* AlCrO3 (R3c, no. 161): DFT (PBE) volume 9.3 Å³/atom
* RbSnBr3 (Pna21, no. 33): r2SCAN+rVV10 volume 35.9 Å³/atom
* Fe3NiB2 (Fmm2, no. 42): r2SCAN meta-GGA volume 9.0 Å³/atom
* Ba3SrTi2Re2O12 (I-42d): r2SCAN meta-GGA volume 12.8 Å³/atom